Calculated properties

With r2SCAN+rVV10, we obtain for the etch step (*Ge)(*GeH)2Ge• + CH3F(g) → (*Ge)(*GeH)2GeF + CH3(g) (the dangling bond taking F from CH3F) on Ge(110), with one H on each top Ge atom (1.36 nm² cell) a change in outward dipole moment per cell from the initial surface to the transition state of 0.22 e Å, a transition-state Hirshfeld charge of the reacting germanium atom of 0.10 e, a transition-state Hirshfeld charge of the reacting carbon atom of -0.03 e, a transition-state Hirshfeld charge of the reacting fluorine atom of -0.17 e and a change in outward dipole moment per cell after the reaction step and removal of any gaseous product, relative to the surface before the step of -0.14 e Å.

Calculations on the etch step (*Si)(*SiH)2SiBr + HBr(g) → (*Si)(*SiH)SiBr2 + *SiH2 (HBr breaking the Si-Si chain bond) on Si(110), with one H on each top Si atom (1.25 nm² cell) with r2SCAN+rVV10 yield a change in outward dipole moment per cell after the reaction step and removal of any gaseous product, relative to the surface before the step of -0.08 e Å.